Calculated properties

formula & symmetry & case & method & length of the defect's shortest C-C bond [Å] \\
\hline
C & Fd-3m & S on C's site next to interstitial C, charge +2, C1 symmetry & PBEsol at r2SCAN's lattice & 1.309 \\